{"formula": "CoGa15Si16O48", "sg": "P31m, trigonal", "xc": "r2SCAN meta-GGA", "remark": "the magnetic order is undecided", "magnetization M [μ_B/atom]": 0.03}
{"formula": "CaPd2Pt3", "sg": "P6/mmm, hexagonal", "xc": "r2SCAN meta-GGA", "compression modulus [GPa]": 166}
{"formula": "LaYO2(O2)", "sg": "Cm, monoclinic", "xc": "r2SCAN, of the electrons alone, at long wavelengths", "optical anisotropy Δn": 0.110, "refr. index": 2.010}
{"formula": "(100)-oriented CsPt4Ge4 surface", "sg": "I4/m, tetragonal", "xc": "r2SCAN meta-GGA", "E_vac − EF [eV]": 2.99}
{"formula": "HfTaGe", "sg": "Pnma, orthorhombic", "xc": "r2SCAN+rVV10", "volume [Å3/atom]": 17.9}
{"formula": "Mg2HfIr5B2", "sg": "P4/mbm, tetragonal", "xc": "DFT (PBEsol)", "magnetization M [μ_B/atom]": 0.00}
{"formula": "Cr(BF4)F", "sg": "C2/c, monoclinic", "xc": "r2SCAN meta-GGA", "volume [Å3/atom]": 13.7}
{"formula": "Tl3VSe4", "sg": "I-43m", "xc": "r2SCAN+rVV10", "formation energy per atom [eV/atom]": -0.63}
{"formula": "(001)-oriented HfNiSi2 surface", "sg": "P4/nmm, tetragonal", "case": "another cut, no spin", "xc": "r2SCAN meta-GGA", "γ_surf [J/m2]": 2.19}
{"formula": "ZnBeSe2", "sg": "P-4m2, tetragonal", "xc": "HSE06 hybrid DFT", "calculated bandgap energy [eV]": 3.55}
{"formula": "Pr2Ir3Ge5", "sg": "Ibam", "xc": "r2SCAN meta-GGA", "elastic shear modulus [GPa]": 66, "E-modulus [GPa]": 173}
{"formula": "Y5ZrN4", "sg": "C2/m", "xc": "r2SCAN meta-GGA", "compression modulus [GPa]": 117}
{"formula": "kilchoanite (Ca3Si2O7)", "xc": "G₀W₀@r2SCAN", "smallest direct bandgap in single-shot GW (G₀W₀) with spin–orbit effects [eV]": 7.81, "calculated offset of the smallest direct gap above the band gap in G0W0 with SOC [eV]": 0.05}
{"formula": "LiBa4Ta3O12", "sg": "Im-3m, cubic", "xc": "HSE06 hybrid DFT", "calculated bandgap energy [eV]": 4.49}
{"formula": "ZnTi3N2", "sg": "P6_3/mmc, hexagonal", "xc": "DFT (PBEsol)", "D_calc [g/cc]": 5.64, "formation energy with respect to competing phases [meV/atom]": 43, "density of states at the Fermi energy [per eV per atom]": 0.36}
{"formula": "(111)-oriented Mo3Zn3N surface", "sg": "Fd-3m, cubic", "xc": "r2SCAN meta-GGA", "γ_surf [J/m2]": 2.07}